AM05 predicts that As substituting for Sn in GeSi2C2Sn (I-4m2) (1 in 5) (remark: doubtful: it includes the strain energy of another functional's geometry) has a substitutional energy of 0.73 eV.
DFT-PBE gives substitutional Sn on the As site (site 2 of 2) in MoNbAs2 (#164) (substituted fraction x = 1/16) (remark: doubtful: it includes the strain energy of another functional's geometry) a substitutional energy of 1.57 eV.
DFT (LDA) gives substitutional Br on the Se site (site 2 of 4) in ordered NbW0.5Mo0.5Se4 (#25) (substituted fraction x = 1/16) (remark: doubtful: it includes the strain energy of another functional's geometry) a substitutional energy of -0.97 eV.
WC gives Sb substituting for Si in SrSiO3 (Pm-3m) (1 in 8) (remark: doubtful: it includes the strain energy of another functional's geometry) a substitutional energy of 5.95 eV.
DFT-r2SCAN predicts that substitutional As on the Se site in antifluorite Li2Se (#225) (substituted fraction x = 1/16) has a substitutional energy of 3.35 eV.
DFT-PBEsol gives substitutional W on the Na site in Sn5Na (#113) (substituted fraction x = 1/4) a substitutional energy of 4.34 eV.
PET-OMat-S (machine-learned potential) predicts that substitutional Pb on the Al site (site 1 of 4) in ordered Ga0.125Al0.875N (#65) (substituted fraction x = 1/14) has a substitutional energy of 8.31 eV.
DFT-PBEsol predicts that substitutional B on the C site in WTaCN (#25) (substituted fraction x = 1/8) has a substitutional energy of 0.81 eV.
DFT-PBEsol gives substitutional Mo on the Nb site (site 2 of 3) in ordered Ta0.5Nb0.5C (#1) (substituted fraction x = 1/6) a substitutional energy of 1.42 eV.
PET-MAD-S 1.6 (machine-learned potential) predicts that substitutional Ge on the P site (4-fold site) in InBP2 (#160) (substituted fraction x = 1/14) has a substitutional energy of 1.50 eV.
rVV10 predicts that In substituting for Pb in beta-PbO (Pbcm) (1 in 16) has a substitutional energy of 0.62 eV.
DFT-PBEsol gives Cd substituting for In in InAu2Bi (P-6m2) (1 in 8) (remark: doubtful) a substitutional energy of 0.06 eV.
DFT-PBE gives substitutional Al on the Sn site in SnHfSr2O6 (#12) (substituted fraction x = 1/4) (remark: doubtful: it includes the strain energy of another functional's geometry) a substitutional energy of -1.70 eV.
DFT-PBE gives W substituting for Nb in NbFeSb (F-43m) (1 in 8) a substitutional energy of 1.88 eV.
MACE-MPA-0 (machine-learned potential) gives substitutional Cl on the Se site in LaNaOSe (#160) (substituted fraction x = 1/13) a substitutional energy of -0.92 eV.
PET-OMat-S (machine-learned potential) gives substitutional Cl on the Se site (site 1 of 2) in ordered GeS0.25Se0.5Te0.25 (#160) (substituted fraction x = 1/8) a substitutional energy of -0.23 eV.
rev-vdW-DF2 gives substitutional Br on the S site in ordered W0.5Mo0.5S0.5Te1.5 (#156) (substituted fraction x = 1/4) a substitutional energy of 0.95 eV.
DFT-PBEsol predicts that substitutional Si on the Al site (next to 8 Al and 4 Ga) in ordered Ga0.25Al0.75 (#65) (substituted fraction x = 1/24) has a substitutional energy of 0.44 eV.
DFT-PBE gives substitutional Ga on the Mg site in Sn2MgO3 (#11) (substituted fraction x = 1/4) a substitutional energy of 2.85 eV.
MACE-MPA-0+D3(BJ) (machine-learned potential) predicts that substitutional Sb on the Se site in ordered SnS1.5Se0.5 (#156) (substituted fraction x = 1/4) has a substitutional energy of 1.41 eV.
DFT-PBEsol predicts that substitutional Zn on the Ga site (site 1 of 3) in ordered Ga0.375Al0.625N (#8) (substituted fraction x = 1/6) (remark: doubtful: it includes the strain energy of another functional's geometry) has a substitutional energy of 2.53 eV.
DFT-PBEsol predicts that substitutional Sb on the Sn site (site 2 of 2) in ordered Sn0.75Ge0.25O2 (#71) (substituted fraction x = 1/6) (remark: doubtful: it includes the strain energy of another functional's geometry) has a substitutional energy of 1.44 eV.
DFT-PBEsol predicts that substitutional Zn on the In site in ordered In0.5Ga0.5Te (#166) (substituted fraction x = 1/7) has a substitutional energy of 0.19 eV.
DFT-PBEsol predicts that As substituting for Te (next to 3 Au and 1 In) in AuInTe2 (R3m) (1 in 14) has a substitutional energy of 0.14 eV.
PET-MAD-S 1.6 (machine-learned potential) gives substitutional S on the P site in B3 AlP (substituted fraction x = 1/27) a substitutional energy of -0.74 eV.
DFT-PBEsol gives a substitutional Sb impurity (site 2 of 2) in Si-XII (substituted fraction x = 1/32) (remark: doubtful) a substitutional energy of 0.90 eV.
SevenNet-0 (machine-learned potential) gives substitutional Pb on the Sc site (site 1 of 2) in ordered ScGa0.5Al0.5O3 (#146) (substituted fraction x = 1/8) a substitutional energy of 7.33 eV.
optB86b-vdW gives Nb substituting for Ti (site 1 of 2) in Ti4Co4SbAs3 (P-43m) (1 in 8) (remark: doubtful: it includes the strain energy of another functional's geometry) a substitutional energy of 1.41 eV.
DFT-PBE gives substitutional O on the N site (next to 1 Ge and 3 Si) in GeSi2N4 (#74) (substituted fraction x = 1/16) a substitutional energy of -0.85 eV.
DFT (LDA) gives substitutional Mn on the Hf site in C15 V2Hf (#227) (substituted fraction x = 1/8) (remark: doubtful: it includes the strain energy of another functional's geometry) a substitutional energy of 0.48 eV.
DFT-r2SCAN gives Bi substituting for Se (site 2 of 5) in Hf2Sn2S3Se5 (Pm) (1 in 10) (remark: doubtful: it includes the strain energy of another functional's geometry) a substitutional energy of 1.45 eV.
PET-OMat-S (machine-learned potential) predicts that Sr substituting for Ba in BaMn2Sb2 (I4/mmm) (1 in 5) (remark: doubtful: it relaxed to a cell whose proportions differ from the given one's by over 8%) has a substitutional energy of 0.32 eV.